Calculated properties

compound	system	functional	remark	surface segregation energy of a substitutional solute from bulk CuAl₂ onto the CuAl₂ fracture surface (< 0 when bound) [eV]
Ru substituting for Cu at the coincidence interface of Al-terminated θ-CuAl₂(001) with O-terminated α-quartz SiO₂(0001)	interfacial solute density of one atom per 1.08 nm², 3:5 surface cells in coincidence at 15°, SiO₂ side strained by 3.5% and -0.4%	DFT-r2SCAN	not checked against measurements; an idealized interface, with no sites tried inside the SiO2; the partner has distorted; the conductor would break within itself first; the fracture surfaces are metastable; the bare oxygen-rich face may have a lower form	-0.43